DFT results

| crystal | symmetry | case | method | remark | result |
|---|---|---|---|---|---|
| reaction of the SiO2 model cluster Si(OH)3-OSi(OH)3 with HF2⁻ and NH4⁺ in water that breaks the Si–O bond | - | microsolvated by 3 additional H2O, c(preassociated etchant) = 1 mol/L, associative path | PBE0-D3(BJ)/SMD//B3LYP-D4 | this method missed its lab check | Δ‡G at 25 °C (greatest increase from the reactants or any preceding local minimum) 47.6 kJ mol⁻¹; decadic logarithm of the Eyring–Polanyi rate per bond in s⁻¹ at 25 °C with the pre-formed etchant complex at 1 mol dm⁻³ 4.5 |
| Pd3Bi2S2 | I213 | r2SCAN-relaxed structure | LAK | - | ρ₀λ figure of merit in the constant-mean-free-path approximation 29.5 ×10⁻¹⁶ Ω m² |
| AlMeCl2 adsorbed on bare Mo(110) | - | associative (non-dissociative) adsorption at 0.89 nm⁻² | vdW-DF2 | the same calculation in r2SCAN+rVV10 missed its lab check; counts from the monomer, though the vapour can be largely dimers; at best metastable, as a reacted form is lower in r2SCAN+rVV10 | adsorption energy, defined as E(adsorbate/surface) − E(surface) − E(free adsorbate) -1.60 eV |
| B at the Rh/TiN coincidence phase boundary with (111) planes facing each other and Ti-terminated TiN | - | interfacial solute density of one atom per 1.00 nm², 16:13 surface cells in coincidence at 13.9°, TiN side strained by -0.4% and -0.4% | r²SCAN | not checked against measurements; an idealized interface, with no sites tried inside the TiN; the conductor would break within itself first | E_seg,FS (interstitial site in bulk Rh, solute on the Rh fracture surface, negative if favourable) -0.33 eV |
| reaction Ru(cymene)(chd)(g) + 32 H2O(g) → Ru(s) + 16 CO2(g) + 43 H2(g) | - | chd: 1,3-cyclohexadiene, cymene: p-cymene | RPBE//rev-vdW-DF2 | this method missed its lab check, putting depositions too far uphill | ZPE-uncorrected reaction energy (electronic energies only) 13.96 eV; reaction free energy at 200 °C with each gas at 1 bar -7.12 eV; reaction free energy at 300 °C with each gas at 1 bar -9.91 eV; reaction free energy at 400 °C with each gas at 1 bar -12.83 eV |
| perovskite-type SrTiO3 in which calcium replaces 7 of the strontium atoms in 8 formula units | - | single SQS, zero stress, space group Pm, pseudocubic axes a ≤ b ≤ c | LDA | not checked against measurements; functionals disagree on how polar it is; omits the quantum motion that keeps real SrTiO3 non-polar; includes local shifts around the defects | mean polar off-centring of titanium along the a axis 0.000 Å; average polar displacement of Ti along b 0.007 Å; average polar shift of Ti in the c direction 0.015 Å |
| amorphous InGaZnO_x (In/Ga/Zn molar ratio 2/1/1) | - | metal atom (of those within 4 Å) whose 1s level changes most at interstitial H (charge +1) | r²SCAN | such values missed their lab check; a learned potential made the glass | site-averaged magnitude of the ⁷¹Ga NMR quadrupolar coupling C_Q (4 such Ga sites) 20.8 MHz; lowest gallium-71 quadrupolar coupling magnitude C_Q across 4 sites where the atom is gallium 15.9 MHz; ⁷¹Ga nuclear quadrupole coupling constant C_Q (largest absolute value, 4 sites with Ga in that position) 25.4 MHz; 1σ width of the distribution of ⁷¹Ga quadrupolar coupling magnitudes C_Q over 4 sites where that atom is gallium 3.9 MHz |
| monoclinic HfO2 | - | niobium substituting for hafnium (NbHf), spin-polarized, total moment 1 μB at charge state 0 and 2 μB at charge state -1 | DD-r2SCAN | such barriers missed their lab check, and real ones can be far lower | Eb,n (classical, CC diagram, q = 0 before capture) 0.17 eV; non-radiative electron-capture barrier by Marcus theory, starting from charge state 0 0.15 eV |